First-principles data

1. Ca2Cu4InSn3 in P-4m2: r2SCAN meta-GGA 5s orbital population per Sn atom (occupied states) 1.6, centre of gravity of the occupied Sn 5s states with respect to the Fermi energy -7.58 eV, 5p orbital population per Sn atom (occupied states) 3.5, centre of gravity of the occupied Sn 5p states with respect to the Fermi energy -2.71 eV
2. NaCaBr2Cl in Cmcm: HSE06 hybrid DFT computed minimum direct band gap 5.55 eV, computed fundamental gap including spin–orbit effects 5.49 eV